| crystal | symmetry | functional | result |
|---|---|---|---|
| orthorhombic Au2RhHf | Cmcm, No. 63 | r²SCAN | shortest Au–Au bond length 2.80 Å; dNN(Hf–Rh) 2.80 Å |
| monoclinic Bi2Ba6PN | P2_1/c, No. 14 | r2SCAN+rVV10 | average net Bader charge per Ba atom 1.25 e; average net Bader charge per Bi atom -1.85 e; average net Bader charge per P atom -1.91 e; average net Bader charge per N atom -1.90 e |
| orthorhombic TlCs2Cl5 | Pnma, No. 62 | r2SCAN+rVV10 | mass density 4.20 g/cm³ |
| monoclinic SnLa5 | C2/m, No. 12 | r²SCAN | lanthanum 5d occupation number per atom 2.3; normalized first moment of the occupied La 5d projected density of states about EF -1.03 eV; lanthanum 4f occupation number per atom 0.1; normalized first moment of the occupied La 4f projected density of states about EF -0.69 eV; tin 5s occupation number per atom 1.4; normalized first moment of the occupied Sn 5s projected density of states about EF -7.09 eV |
| orthorhombic GaRb2CsAs2 | Ibam, No. 72 | r2SCAN+rVV10 | electron effective mass along a 0.18 mₑ; me*[010] 0.19 mₑ; c-axis electron effective mass 0.20 mₑ |
| tetragonal SrCsHF2 | P4/mmm, No. 123 | HSE06 | calculated direct gap Eg^dir 5.23 eV; calculated Eg (with SOC) 5.03 eV |
| monoclinic Ga6CoSr2 | C2/m, No. 12 | r²SCAN | G-modulus 23.0 GPa; E 59.0 GPa; Poisson's ratio ν 0.28; mass density 5.66 g/cm³; bulk modulus −V(∂P/∂V) 41.7 GPa; universal elastic anisotropy (AU) 3.1 |
| U2Co2In | P4/mbm | r²SCAN | main component Vzz of the EFG tensor at Co -5.17 ×10²¹ V/m²; EFG asymmetry (Co) 0.89; unsigned quadrupole coupling constant (QCC) of Co 52.5 MHz; highest nuclear quadrupole resonance frequency of cobalt 10.3 MHz; main component Vzz of the EFG tensor at In 7.99 ×10²¹ V/m²; EFG asymmetry (In) 0.00 |
| CaY5As6 | C2/m | r2SCAN+rVV10 | unscreened Drude plasma frequency ħω_p 2.82 eV; lowest plasmon excitation energy 10.86 eV; solar energy absorption of an opaque layer 64 %; daylight transmission at 10 nm thickness 50 %; width of the energy range where the principal components of Re ε differ in sign 0.00 eV; average interband dielectric loss factor ε″ over the 800–2500 nm band 11 |
| trigonal Tc2ZnSr3O9 | P-3m1, No. 164 | r²SCAN | main component Vzz of the EFG tensor at Zn -0.90 ×10²¹ V/m²; EFG asymmetry (Zn) 0.11; unsigned quadrupole coupling constant (QCC) of Zn 2.66 MHz; highest nuclear quadrupole resonance frequency of zinc 0.797 MHz; main component Vzz of the EFG tensor at Tc 4.47 ×10²¹ V/m²; EFG asymmetry (Tc) 0.08 |
| Y5AgS4 | C2/m | r²SCAN | bulk modulus B0 86 GPa |
| orthorhombic MnRaO2Br | Cmcm, No. 63 | r2SCAN+U shifted to the HSE06 gap | real part of the refractive index for E ∥ a at 589 nm 1.88; refractive index nb at 589 nm 1.76; RI at 589 nm (along c) 1.94 |